scalar-relativistic MP2 gives the Be–Cs pair (neutral atoms, isolated) (state: lowest found, energy reference: free atoms) (remark: not checked against measurements) an interaction energy (0.4 Å apart) of 907.7 eV, an interaction energy (0.45 Å apart) of 682.0 eV, an interaction energy (0.5 Å apart) of 520.7 eV, an interaction energy (0.6 Å apart) of 311.8 eV, an interaction energy (0.7 Å apart) of 194.6 eV and an interaction energy (0.8 Å apart) of 127.8 eV. ωB97M-V//ωB97X-D3(BJ) predicts that an intermediate of the gas-phase ligand exchange RhCp(CO)2 + Al(CH3)3 → Rh(CH3)(CO)2 + Al(CH3)2Cp (spin singlet, new bonds made and old ones not yet broken, off-path) (remark: not checked against measurements) has an enthalpy at 298 K relative to the separated reactants of 18.8 kJ/mol. scalar-relativistic PBE0 predicts that an isolated pair of neutral O and Pd atoms (lowest electronic state found, relative to the separate atoms) (remark: not checked against measurements) has an interaction energy (0.5 Å apart) of 739.5 eV, an interaction energy (0.6 Å apart) of 398.3 eV, an interaction energy (0.7 Å apart) of 219.2 eV, an interaction energy (0.8 Å apart) of 125.1 eV, an interaction energy (0.9 Å apart) of 73.26 eV and an interaction energy (1 Å apart) of 42.87 eV. DFT (PBEsol) gives an anatase TiO2 supercell of 8 formula units with 1 Y and 1 P substituting for Ti (lowest-energy config. found, stress σ = 0) (remark: the same calculation in r2SCAN+rVV10 missed its lab check; the anatase cell is partly reconstructed; these methods wrongly put other TiO2 phases below rutile) an energy relative to the rutile phase of -62.1 meV per formula unit. r2SCAN+rVV10 gives Pt/W2N(001) (single adatom, clean surface, tetragonal β-Mo2N structure type) (remark: this method missed its lab check on barriers; the slab's magnetism may be an artefact; the surface is metastable, as it has a lower form) a hopping diffusion barrier in the easiest direction of 1.577 eV and a hopping diffusion barrier in the second easiest direction of 1.748 eV. r2SCAN + Boltzmann transport with a constant mean free path predicts that hexagonal AlNTi2 in P6_3/mmc (relaxed using the r2SCAN functional) (remark: this method missed its lab check; the bands' parts of the mean Hall coefficient nearly cancel, so unequal scattering could change even its sign) has an ordinary weak-field Hall coefficient at 295 K (negative if electron-like) (field along a) of -0.206 ×10⁻¹⁰ m³/C, an ordinary weak-field Hall coefficient at 295 K (negative if electron-like) (field along c) of -2.45 ×10⁻¹⁰ m³/C and an ordinary weak-field Hall coefficient at 295 K (negative if electron-like) (averaged over directions) of -0.953 ×10⁻¹⁰ m³/C. r2SCAN+rVV10 predicts that a rutile cell of 8 TiO2 formula units in which 1 Ga and 1 Sb occupy Ti sites (lowest-energy configuration found, zero stress, space group Imm2) (remark: not checked against measurements) has a largest displacement of O from its ideal site of 0.03 Å. PBEsol on HSE06 geometries predicts that a Ti interstitial defect (Ti_i) in wurtzite GaN in P6_3mc (charge +3, spin 1/2, about Cs symmetry, nucleus: Ga with 4 N at 1.94 to 2.00 Å, 3.64 Å from the atom with the most spin, mean of 2 alike) has a quadrupole coupling eQVzz/h of ⁶⁹Ga of 14.2 MHz and a net spin on the atom (in its Voronoi cell) of 0.004 electrons. PBEsol on rescaled r2SCAN geometries gives a free-standing 0.77 nm thick (111) film of RhAl in Pm-3m (9 atomic layers, both faces Al-terminated, 300 K, current along [1-21]) (remark: not checked against measurements) a ballistic conductance per width of 5.71 G₀/nm, a ballistic conductance per cross-sectional area of 0.573 ×10¹⁵ S/m², a ratio to the bulk's ballistic conductance per area of 1.31 and a ratio to the bulk's conductivity (at the same constant relaxation time) of 1.24. r2SCAN+rVV10 predicts that zinc blende Al0.75Sc0.25N with O on 12.5% of the anion sites and compensating vacancies on 4.17% of the cation sites (stress-free, Al34Sc12N42O6 SQS supercell, one configuration) has a volume per cation site of 22.57 Å³. ωB97M-V//ωB97X-D3(BJ) gives the reaction Nb(O)H2(g) + e⁻ → NbH2⁻(g) + O(g) (remark: not checked against measurements) a thermochemical threshold energy at 0 K of 6.71 eV. r2SCAN + a Boltzmann size-effect model predicts that tetragonal CaGe2Rh2 in I4/mmm ((101)-oriented single crystal, current in the (101) plane at 90° to [010], completely diffuse boundary scattering at the surfaces) (remark: not checked against measurements; its bulk resistivity comes from a calculation that missed its lab check) has a square-wire resistivity at 295 K (5 nm wide) of 35.4 μΩ cm, a square-wire resistivity at 295 K (10 nm wide) of 22.6 μΩ cm and a square-wire resistivity at 295 K (20 nm wide) of 16.0 μΩ cm. rev-vdW-DF2 gives Al(CH3)/Mo(111) (lateral cell area: 1.2 nm²) a work function (5.8 per nm²) of 3.98 eV, a mean Bader charge per adsorbate (5.8 per nm²) of 0.39 e, a work function (6.7 per nm²) of 4.23 eV, a mean Bader charge per adsorbate (6.7 per nm²) of 0.35 e, a work function (8.3 per nm²) of 4.20 eV and a work function (10.0 per nm²) of 4.14 eV. r2SCAN meta-GGA gives interstitial N at the coincidence interface of tetragonal MoSi2(110) with N-terminated TiN(111) (energetically preferred site, 0.71 nm² of interface per solute atom, 4:9 surface cells matched at 0.1°, mismatch strain of 0.9% and 0.6% taken up by TiN) (remark: an idealized interface, with no sites tried inside the TiN) a shortest N-Si distance from the solute of 1.73 Å, a Bader charge of the N solute of -2.06 e and a Voronoi volume of the N solute of 12.3 Å³. binary-encounter-Bethe (BEB) theory on Hartree-Fock orbitals with an ωB97M-V threshold predicts that gaseous GeCl3 (name: trichlorogermyl radical) (remark: not checked against measurements) has a total electron-impact ionization cross section at 70 eV of 11.9 Å², a total electron-impact ionization cross section at 100 eV of 11.4 Å², a total electron-impact ionization cross section at 200 eV of 8.74 Å², a total electron-impact ionization cross section at 500 eV of 4.98 Å² and a total electron-impact ionization cross section at 1000 eV of 2.97 Å². r2SCAN+rVV10 predicts that a substrate-free HfO2 film with a thickness of 4 cation layers, cut parallel to the (001) plane of the polar Pca21 crystal (polar axis: c, cell area: 26 Å², adsorbed H2O: 2 per face, H⁺ moved from positive to negative face: 1) (remark: not checked against measurements) has a mean bond length of O bound to 2 cations (at the polarization's positive face) of 2.01 Å, a mean Bader charge of O bound to 2 cations (at the polarization's positive face) of -1.30 e, a mean bond length of OH bound to 2 cations (at the polarization's positive face) of 2.16 Å and a mean Bader charge of OH bound to 2 cations (at the polarization's positive face) of -0.68 e. rev-vdW-DF2//r2SCAN+rVV10 predicts that the reaction Hf* + F* + HCOOH(g) → Hf(HCOO)* + HF(g) at a top Hf atom (originally bonded to 6 F) on (100) surface of HfF4 (A = 1.52 nm² per surface cell) (remark: not checked against measurements) has a reaction energy of the ligand's uptake of -0.31 eV. r2SCAN ΔSCF on r2SCAN+rVV10 geometries gives a C atom (bonded to H and 2 C, and to 2 Ru of the surface; one of 2 alike) of intact adsorbed RuCp2 on bare Ru(0001) (coverage 0.99 per nm²) (remark: not checked against measurements; partly dissociated, with a bond stretched by over 18%; at best metastable, as a reacted form is lower) a core-level C 1s binding-energy shift (relative to C bonded to H, 2 C and Ru in gaseous RuCp2, after adding the adsorbate-free surface's work function) of -0.47 eV, an initial-state part of the C 1s shift (relative to C bonded to H, 2 C and Ru in gaseous RuCp2, after adding the adsorbate-free surface's work function) of 2.24 eV and a final-state (screening) part of the C 1s shift (relative to C bonded to H, 2 C and Ru in gaseous RuCp2, after adding the adsorbate-free surface's work function) of -2.71 eV. ωB97M-V/SMD//B3LYP-D4 predicts that the aqueous cleavage of the B-O bond of B(OH)2-OPO(OH)2 (a cluster model of borophosphosilicate glass) by water (+3 explicit H2O, pure H2O, associative) (remark: this method missed its lab check) has a Gibbs energy of the reactant complex relative to the separated reactants (25 °C) of -10.3 kJ/mol, a Gibbs energy of the first transition state relative to the separated reactants (B-O forms, 25 °C) of 10.4 kJ/mol, a Gibbs energy of the first intermediate relative to the separated reactants (adduct, 25 °C) of 2.2 kJ/mol, a Gibbs energy of the second intermediate relative to the separated reactants (adduct, 25 °C) of 5.4 kJ/mol, a Gibbs energy of the third transition state relative to the separated reactants (B-O breaks, 25 °C) of 7.2 kJ/mol and a Gibbs energy of the product complex relative to the separated reactants (25 °C) of -24.9 kJ/mol. harmonic transition-state theory on rev-vdW-DF2 predicts that decomposition of surface-bound CH2C to CH2* and a carbon adatom on Si-terminated C54 TiSi2 (111) (remark: this method missed its lab check on barriers) has a log10 of the forward rate constant in s⁻¹ (200 °C) of 0.1, a log10 of the forward rate constant in s⁻¹ (300 °C) of 2.3 and a log10 of the forward rate constant in s⁻¹ (400 °C) of 4.0. DFT (PBEsol) predicts that the antipolar Pbca phase of Hf0.5Zr0.5O2 with Ca substituted on 3.12% of the cation sites and 1.56% of the O sites vacant for charge compensation (Zr16Hf15CaO63 SQS supercell, one configuration, matched to the polar phase's (111) plane at +1% biaxial strain, own lowest-energy orientation) (remark: not checked against measurements) has a shortest edge of the pseudocubic cell of 5.046 Å, a middle edge of the pseudocubic cell of 5.097 Å and a longest edge of the pseudocubic cell of 5.267 Å. ωB97M-V//ωB97X-D3(BJ) predicts that the gas-phase dissociation Zn(NH2)2⁻ → Zn(NH2)⁻ + NH2 (remark: not checked against measurements; the ion is at best metastable) has a dissociation energy at 0 K of 2.14 eV. HSE06//r2SCAN+rVV10 predicts that the removal of one surface atom as GaCl3(g) on hydroxylated β-Ga2O3(010) surface (initially 5.8 terminal OH nm⁻² and 5.8 bridging OH nm⁻²) at an adsorbed HCl coverage of 2.9 nm⁻² (A = 1.37 nm² per surface cell) (remark: not checked against measurements; an upper bound) has a removal energy (at the easiest site found, with any ligands taken from the surface) of 2.66 eV. r2SCAN meta-GGA predicts that the WC(40-41) twin GB (WC prototype) (remark: not checked against measurements) has a work of cleaving the perfect crystal on the boundary's planes of 8.01 J/m².